DFT results

According to transition-state theory on r2SCAN+rVV10, the reaction W(CO)6 → W(CO)5* + CO* at a full inhibitor layer of butanethiol (bound by BuSH → C4H9S* + ½ H2; 6.1 per nm²) on W(110) (clean surface) (1.48 nm² cell, gas at 10 Pa) (remark: not checked against measurements; from a constrained structure, not a true saddle; other bonds change too; the final products' energy is unknown; the inhibitors move aside, over an unknown barrier; the top may be a constrained point on the way into the layer; with estimated vibrations) has a log10 of the net turnover frequency in s⁻¹ at 150 °C, neglecting competing reactions of -63.0, a log10 of the net turnover frequency in s⁻¹ at 250 °C, neglecting competing reactions of -51.6 and a log10 of the net turnover frequency in s⁻¹ at 350 °C, neglecting competing reactions of -43.9. At the transition-state theory on optB88-vdW//r2SCAN+rVV10 level, the reaction N-H* + Ir(MeCp)(chd) → N-Ir(MeCp)(chd·H)* (Ir(MeCp)(chd) = (1,3-cyclohexadiene)(methylcyclopentadienyl)iridium) on a-Si3N4 with 4.3 NH2/nm² and 4.3 NH/nm² (1.16 nm² cell, gas at 10 Pa) (remark: r2SCAN+rVV10 missed its lab check on sticking probabilities; its edge-sharing tetrahedra may be unusually reactive; one patch of a glass that a learned potential made; the product can fall back, so it assumes a further step that takes 1 s; the saddle may be that of another motion; the slab has a lower form; with estimated vibrations) shows a log10 of the net turnover frequency in s⁻¹ at 150 °C, neglecting competing reactions of -12.7, a log10 of the net turnover frequency in s⁻¹ at 250 °C, neglecting competing reactions of -13.0, a log10 of the net turnover frequency in s⁻¹ at 350 °C, neglecting competing reactions of -13.4 and a log10 of the net turnover frequency in s⁻¹ at 450 °C, neglecting competing reactions of -13.6. At the transition-state theory on r2SCAN+rVV10 level, the reaction [C4H10O3P]* + Ru(tmm)(CO)3 → [C4H10O3P]Ru(tmm)(CO)2* + CO (Ru(tmm)(CO)3 = tricarbonyl(trimethylenemethane)ruthenium) at a full inhibitor layer of butylphosphonic acid (bound by BuPO3H2 + OH* → PC4H10O3* + H2O; 3.4 per nm²), less one molecule per cell, on amorphous MoO3 with 4.1 × 10¹⁴ OH/cm² (model of Mo native oxide) (1.46 nm² cell, gas at 10 Pa) (remark: not checked against measurements; a structure isn't fully relaxed; from a constrained structure, not a true saddle; its electronic state is in doubt; may be too low, as electrons probably enter the slab's coarsely sampled conduction band; one patch of a glass that a learned potential made; the reference layer relaxed to a lower form; with estimated vibrations) shows a log10 of the net turnover frequency in s⁻¹ at 150 °C, neglecting competing reactions of -15.5, a log10 of the net turnover frequency in s⁻¹ at 250 °C, neglecting competing reactions of -12.6 and a log10 of the net turnover frequency in s⁻¹ at 350 °C, neglecting competing reactions of -10.7. According to transition-state theory on optB88-vdW//r2SCAN+rVV10, the reaction [C2H5O]* + Hf(MeCp)2Me(OMe) → Me* + [C2H5O]Hf(MeCp)2(OMe) (Hf(MeCp)2Me(OMe) = methoxo(methyl)bis(methylcyclopentadienyl)hafnium) at a full inhibitor layer of ethanol (bound by EtOH + OH* → C2H5O* + H2O; 5.9 per nm²) on amorphous HfO2 film surface with an areal OH density of 6.7/nm² (1.19 nm² cell, gas at 10 Pa) (remark: not checked against measurements; a higher saddle may lie on the way; one patch of a glass that a learned potential made; with estimated vibrations) has a log10 of the net turnover frequency in s⁻¹ at 150 °C, neglecting competing reactions of -34.5, a log10 of the net turnover frequency in s⁻¹ at 250 °C, neglecting competing reactions of -28.7 and a log10 of the net turnover frequency in s⁻¹ at 350 °C, neglecting competing reactions of -24.7. At the transition-state theory on rev-vdW-DF2//r2SCAN+rVV10 level, the reaction MoF6 → MoF4* + F* + F* at a full inhibitor layer of butanethiol (bound by BuSH → C4H9S* + ½ H2; 5.9 per nm²) on bare Mo(110) (1.54 nm² cell, gas at 10 Pa) (remark: not checked against measurements; each molecule is taken to wait as the bound ion; from a constrained structure, not a true saddle; the adsorbed precursor is ionized, so this holds only at about one per cell; the inhibitors move aside, over an unknown barrier; the product can fall back, so it assumes a further step that takes 1 s; the top may be a constrained point on the way into the layer; with estimated vibrations) shows a log10 of the net turnover frequency in s⁻¹ at 250 °C, neglecting competing reactions of -5.8, a log10 of the net turnover frequency in s⁻¹ at 400 °C, neglecting competing reactions of -5.1 and a log10 of the net turnover frequency in s⁻¹ at 550 °C, neglecting competing reactions of -6.3. According to transition-state theory on rev-vdW-DF2//r2SCAN+rVV10, the reaction O-H* + TiI4 → O-TiI3* + HI at a full inhibitor layer of (dimethylamino)trimethylsilane (bound by SiMe3(NMe2) + H* → SiC3H9* + C2H7N; 0.7 per nm²) on methylated amorphous SiO2 (a model of SiOCH), with 2.8 Si-CH3 and 1.4 OH per nm² (1.45 nm² cell, gas at 10 Pa) (remark: not checked against measurements; one patch of a glass that a learned potential made; the slab may have a lower form; with estimated vibrations) has a log10 of the net turnover frequency in s⁻¹ at 250 °C, neglecting competing reactions of -5.3, a log10 of the net turnover frequency in s⁻¹ at 400 °C, neglecting competing reactions of -4.2 and a log10 of the net turnover frequency in s⁻¹ at 550 °C, neglecting competing reactions of -3.5. According to transition-state theory on r2SCAN+rVV10, the reaction RuO3(OH)* + H2 → RuHO2(OH)2* on disordered RuO2 layer on Ru(0001), with 3.8 OH per nm² (a model of ruthenium's native oxide), carrying the product of O-H* + RuO4 → O-RuO3(OH)* (1.57 nm² cell, gas at 10 Pa) (remark: not checked against measurements; its electronic state is in doubt; one patch of a glass that a learned potential made; the product can fall back, so it assumes a further step that takes 1 s; the reference surface relaxed to a lower form; the surface rearranged as it relaxed; with estimated vibrations) has a log10 of the net turnover frequency in s⁻¹ at 150 °C, neglecting competing reactions of -9.6, a log10 of the net turnover frequency in s⁻¹ at 250 °C, neglecting competing reactions of -8.2, a log10 of the net turnover frequency in s⁻¹ at 350 °C, neglecting competing reactions of -8.4 and a log10 of the net turnover frequency in s⁻¹ at 450 °C, neglecting competing reactions of -8.7. At the transition-state theory on rev-vdW-DF2//r2SCAN+rVV10 level, the reaction Ru(tmm)(CO)3 → Ru(tmm)(CO)2* + CO* (Ru(tmm)(CO)3 = tricarbonyl(trimethylenemethane)ruthenium) at a full inhibitor layer of octylphosphonic acid (bound by OctPO3H2 → PC8H18O3* + ½ H2; 5.0 per nm²), less one molecule per cell, on bare TiN(100) (1.78 nm² cell, gas at 10 Pa) (remark: not checked against measurements; from a constrained structure, not a true saddle; its electronic state is in doubt; the final products' energy is unknown; with estimated vibrations) shows a log10 of the net turnover frequency in s⁻¹ at 150 °C, neglecting competing reactions of -41.5, a log10 of the net turnover frequency in s⁻¹ at 250 °C, neglecting competing reactions of -34.0 and a log10 of the net turnover frequency in s⁻¹ at 350 °C, neglecting competing reactions of -28.9.